- amorphous La₂O₃-SiO₂-ZrO₂ (41.8 mol% La₂O₃ and 15.6 mol% ZrO₂, balance SiO₂): r2SCAN+rVV10 (remark: a learned potential made the glass) Cahill-Pohl minimum thermal conductivity at 300 K 0.79 W/(m K), Cahill-Pohl minimum thermal conductivity at high temperature 0.86 W/(m K), longitudinal speed of sound 4.70 km/s, transverse speed of sound 2.34 km/s